We ran DFT (r2SCAN) on wakefieldite (yttrium vanadate) and found that its formation enthalpy is -3.30 eV per atom.
When orthorhombic strontium tin oxide (SrSnO₃) (Pnma) (temperature: 300) is calculated with Boltzmann equation in PET-OMat, on a structure that the potential relaxed and DFT didn't, the directionally averaged lattice contribution to the thermal conductivity at room temperature (MLFF + BTE) is 4.01 W/mK, the lattice thermal conductivity along the most conductive direction at room temperature from the Boltzmann transport equation with a machine-learned potential is 4.46 W/mK, the κL along the lowest-κ direction at room temperature (MLIP, BTE) is 3.78 W/mK, the κL anisotropy (max/min) at room temperature from the phonon BTE with an ML potential is 1.18, the mean phonon thermal conductivity κph at room temperature for isotopically pure material (Boltzmann transport, machine-learned force field) is 4.03 W/mK and the average phonon broadening relative to mode frequency at room temperature from the BTE with a machine-learning force field is 2.99 %.
When orthorhombic In₃VO₇ (Cmcm) is calculated with DFT (r2SCAN), the B0 is 169 GPa.
When orthorhombic La₃Rh₂Ge₃ (Cmcm) is calculated with DFT (r2SCAN), the net magnetization is 0.00 μB/atom.
When trigonal BaPtTeO₆ (P312) is calculated with DFT (r2SCAN), the shear modulus G is 41 GPa and the E-modulus is 108 GPa.
When SrCu4Si2 (Cmmm) is calculated with DFT (r2SCAN), the ρ(300 K) for 8 nm × 8 nm wire (r2SCAN, SOC-corrected where applicable) is 20.0 micro-ohm cm, the Drude relaxation time at room temperature (r2SCAN, with any spin-orbit correction) is 9.4 fs, the electrical resistivity due to phonon scattering at 77 K in the Ziman approximation, using r2SCAN with any correction for spin-orbit interaction is 2.04 micro-ohm cm, the plasma frequency ωp (r²SCAN, with any spin-orbit correction) is 6.30 eV, the phonon-limited TCR at room temperature (r2SCAN, including any SOC correction) is 0.371 % per K and the maximum-to-minimum directional resistivity ratio is 1.20.
When rhombohedral PdSnF₆ (R-3) is calculated with DFT (r2SCAN) (remark: without scattering by spins), the r2SCAN phonon thermal conductivity in the a direction at room temperature from Boltzmann transport theory is 4.77 W/mK, the component of the lattice thermal conductivity tensor along b at room temperature (DFT-r2SCAN, BTE) is 4.77 W/mK, the κL,c(300 K) from DFT (r2SCAN) + phonon BTE is 6.71 W/mK, the isotopically pure average lattice thermal conductivity at room temperature (r2SCAN, BTE) is 5.44 W/mK and the largest eigenvalue of κ_lat (r2SCAN, phonon BTE, T = 300 K) is 6.71 W/mK.
When monoclinic Ba₂Nd₃Te₆ (C2/m) is calculated with DFT (r2SCAN), the r2SCAN plasma frequency is 2.32 eV, the r2SCAN resistivity of a square wire of width 8 nm at room temperature is 100.8 micro-ohm cm, the phonon-limited resistivity at 77 K from the Ziman formula (r2SCAN) is 10.79 micro-ohm cm, the electron transport lifetime τtr at room temperature (Drude model, r2SCAN) is 17.5 fs, the r2SCAN phonon-limited TCR at room temperature is 0.344 % per K and the resistivity ratio of the least conductive to the most conductive direction at the r2SCAN level is 1.28.
When L12 Mn₃Ir is calculated with DFT (r2SCAN), the shear modulus G is 94 GPa and the E-modulus is 231 GPa.
When rhombohedral Sc₃VO₆ (R-3) is calculated with r2SCAN+U, with HSE06's ε∞, the highest zone-centre vibrational frequency including the LO shift is 757 cm^-1 and the maximum refractive index n over all polarization directions is 2.04.
When triclinic Li₂Mn₃O₇ (P-1) is calculated with hybrid DFT (HSE06), the calculated electronic band gap is 3.56 eV.
When monoclinic CaDyScSe₄ (P2/m) is calculated with DFT (r2SCAN), the shear modulus G is 32 GPa and the E-modulus is 79 GPa.